r²SCAN+D3(BJ) predicts that C₁₄H₉I [Pnma] (under 3 GPa) (remark: without LO-TO splitting) has a highest zone-center phonon of 3228 cm-1. DFT-HSE06 predicts that B1 NpSe (remark: without LO-TO splitting) has a highest zone-center phonon of 194 cm-1. SevenNet-0 (machine-learned potential) predicts that BaSrSbCl [R3m] (remark: without LO-TO splitting) has a highest zone-center phonon of 165 cm-1. DFT-r2SCAN predicts that CdBi₂ [P-3m1] (remark: without LO-TO splitting) has a highest zone-center phonon of 91 cm-1. MACE-MPA-0 (machine-learned potential) predicts that Ca₂Bi₂S₇ [Imma] (remark: without LO-TO splitting) has a highest zone-center phonon of 342 cm-1. DFT-HSE06 gives Pb₄Ga₄GeS₁₂ [P-42₁c] (remark: without LO-TO splitting) a highest zone-center phonon of 410 cm-1. SevenNet-0 (machine-learned potential) predicts that ZrNi₅As [P4/mmm] (remark: without LO-TO splitting) has a highest zone-center phonon of 260 cm-1. MACE-MPA-0 (machine-learned potential) gives Ca2Al2O5 [Immm] (remark: without LO-TO splitting) a highest zone-center phonon of 1045 cm-1. PET-OMat-S (machine-learned potential) gives Zr₁₅Ru [Pm-3m] (remark: without LO-TO splitting) a highest zone-center phonon of 182 cm-1. DFT (LDA) gives AgCuBi [I4/mmm] (remark: without LO-TO splitting) a highest zone-center phonon of 193 cm-1. DFT-PBEsol gives Ba₂InBi₅ [I4mm] (remark: without LO-TO splitting) a highest zone-center phonon of 117 cm-1. PET-OMat-S (machine-learned potential) gives Sc₅HfAu₄ [P4/mmm] (remark: without LO-TO splitting) a highest zone-center phonon of 223 cm-1.